Calculated properties

NbMo₃Se₇Te (P3m1), under biaxial strain of +2% in the (0001) plane, other dimensions fixed by r2SCAN+D3(BJ) => total energy per atom referenced to zero strain 10.67 meV atom⁻¹, half-trace of the in-plane stress tensor (compression negative) 4.011 GPa